First-principles data

According to r2SCAN, a neutral vacant Ca site (Va(Ca)) in CaLaZn intermetallic in I4mm (calculated in a cell of 27 atoms) has a density of states within about 0.4 eV of the Fermi energy of 1.012 states/eV per atom. At the HSEsol level, a neutral vacant Sb site (Va(Sb)) (site 2 of 4) in Sb₈Te₃ in C2/m (calculated in a cell of 33 atoms) shows a density of states within about 0.4 eV of the Fermi energy of 0.241 states/eV per atom. According to vdW-DF2, a neutral vacant Pt site (Va(Pt)) (site 2 of 2) in Zr₂Pt₃Se₁₀ (zirconium platinum selenide) in P-3m1 (calculated in a cell of 45 atoms) has a density of states within about 0.4 eV of the Fermi energy of 0.229 states/eV per atom. According to LDA, a substitutional Au impurity at the Pt site (Au(Pt)) in Pt₂PdSi₄ (platinum palladium silicide) in R-3m (substituted fraction x = 1/8) has a density of states within about 0.4 eV of the Fermi energy of 0.318 states/eV per atom. At the HSE03 level, a substitutional Fe impurity at the Al site (Fe(Al)) (site 1 of 3) in Pt₂NiAl₃ intermetallic in P-4m2 (substituted fraction x = 1/12) (remark: doubtful: the cell isn't fully relaxed) shows a density of states within about 0.4 eV of the Fermi energy of 0.382 states/eV per atom, a spin polarisation of the electronic states near the Fermi level of -12.61 %, a cell spin magnetic moment of 7.739 Bohr magnetons and a largest on-site spin moment of 3.590 Bohr magnetons. At the PBEsol level, NbW₆Mo intermetallic in Cmmm shows a density of states within about 0.4 eV of the Fermi energy of 0.431 states/eV per atom. At the HSE06 level, a neutral H interstitial defect (Hᵢ) in Zr₃AlO (zirconium aluminum oxide) in Cmcm (calculated in a cell of 30 atoms) shows a density of states within about 0.4 eV of the Fermi energy of 0.418 states/eV per atom. According to LDA, Sc6ZrS8 in Fm-3m has a density of states within about 0.4 eV of the Fermi energy of 0.502 states/eV per atom. According to r²SCAN+SOC, a substitutional Lu impurity at the Pt site (Lu(Pt)) (next to 10 Pt and 2 Ti) in TiPt₈ intermetallic in I4/mmm (substituted fraction x = 1/24) has a density of states within about 0.4 eV of the Fermi energy of 0.700 states/eV per atom. According to LDA, a substitutional Cl impurity at the P site (Cl(P)) (9-fold site) in MgCo₆P₄ (magnesium cobalt phosphide) in P-6m2 (substituted fraction x = 1/12) has a density of states within about 0.4 eV of the Fermi energy of 0.657 states/eV per atom. At the HLE17 level, a substitutional Ni impurity at the Co site (Ni(Co)) in Co₂AlSi₂ (cobalt aluminum silicide) in P-3m1 (substituted fraction x = 1/18) shows a density of states within about 0.4 eV of the Fermi energy of 0.306 states/eV per atom. At the r2SCAN level, a neutral vacant O site (Va(O)) in IrIn₈O₈ (iridium indium oxide) in I4/mmm (calculated in a cell of 34 atoms) shows a density of states within about 0.4 eV of the Fermi energy of 0.129 states/eV per atom, a cell spin magnetic moment of 0.000 Bohr magnetons and a largest on-site spin moment of 0.000 Bohr magnetons.